[r2SCAN+rVV10] Rh(111) with 4.0×10¹⁴ Cl/cm² on its terrace, etch step *RhCl2 + *Cl → RhCl3(g) (the Rh is an adatom, and takes Cl from the terrace), surface unit cell of 0.99 nm² (remark: its electronic state is in doubt; r2SCAN+rVV10's magnetism here may be an artefact): Rh-Cl distance at the transition state (a bond that the reaction forms) = 2.62 Å, Rh-Cl distance at the transition state (a bond that the reaction breaks) = 2.78 Å, lower bound on the transition state's imaginary frequency = 65 cm-1